DFT results

## cubic diamond (C), Er on C's site, charge +1
r2SCAN meta-GGA results
remark: rough, as its electronic state depends on the k-points; its structure depends on the supercell's size
nearest-neighbor Er–C distance (2 C atoms): 1.92 Å
harmonic erbium–carbon stretch constant for the 2 closest carbon atoms: 33.6 eV/Å²
interatomic distance r(Er–C) to the 3rd through 4th closest C atoms: 2.05 Å
k_stretch(Er–C) for the 3rd–4th nearest C: 23.9 eV/Å²

## 4H-SiC, Er(Si), 4H, Si(k) site, charge state +1, 2 unpaired electrons
r2SCAN meta-GGA results
remark: rough, as its electronic state depends on the k-points
d(Er–C) to the closest C atom: 2.19 Å
Er–C distance (2nd to 3rd nearest C atoms): 2.22 Å
4th shortest Er–C interatomic distance: 2.24 Å